Calculated properties

compound; symmetry; case; functional; remark; ω_max(Γ) [1/cm]
BaAgN2; P4/mmm; -; WC; without LO-TO splitting; 525
ordered In₀.₅Al₀.₅As₀.₇₅Sb₀.₂₅; R3m, no. 160; -; r2SCAN; without LO-TO splitting; 362
Ti₆Sc₂O; P-3m1, no. 164; -; HSE06; without LO-TO splitting; 442
δ-AuSn; P63/mmc; -1.2% biaxial strain in the (0001) plane; PBEsol; without LO-TO splitting; 158